crystal & space group & theory & result \\
\hline
LaRh$_4$Ir$_2$ & #139 & DFT (r2SCAN) & unscreened Drude plasma energy 4.85 eV; minimum Drude plasma frequency over polarization directions 4.33 eV; first (lowest) plasmon energy 9.34 eV; −ε′/ε″ (633 nm) 0.28; α$_s$ (opaque sample) 30 %; visible light transmittance of a 10 nm film 15 % \\
Li$_2$BaPaF$_8$ & #82 & hybrid DFT (HSE06) & theoretical min. direct gap 3.36 eV \\
LiHf(CO$_3$)(PO$_4$) & #31 & DFT (r2SCAN) & O 2p PDOS per atom integrated over occupied states 4.9; DOS-weighted average of E − E$_{VBM}$ over occupied O 2p states -2.91 eV \\
Mg4NiRh3 & R-3m & DFT (r2SCAN) & Ni 3d PDOS per atom integrated over occupied states 9.1; centroid of the occupied Ni 3d PDOS (E$_F$ = 0) -1.20 eV; Rh 4d PDOS per atom integrated over occupied states 8.9; centroid of the occupied Rh 4d PDOS (E$_F$ = 0) -1.84 eV \\
Sc2Ru2C3 & C2/m & DFT (r2SCAN) & N(E$_F$) 0.46 per eV per atom \\
RbLa$_2$Ti$_2$TaO$_{10}$ & #99 & DFT (r2SCAN) & E above hull 24 meV/atom; cohesive energy E$_c$ 6.77 eV per atom; ρ 5.84 g/cc; energy of formation including the spin-orbit interaction -3.373 eV per atom \\
Ag6BrF7 & R3 & DFT (r2SCAN) & effective mass of electrons in the (001) plane 2.8 m0; electron effective mass m$_e$* along the c direction 33 m0 \\
VMoGaC & P-6m2 & DFT (r2SCAN) & average partial charge on vanadium by Bader partitioning 1.22 e; average partial charge on molybdenum by Bader partitioning 0.83 e; average partial charge on gallium by Bader partitioning -0.43 e; average partial charge on carbon by Bader partitioning -1.62 e \\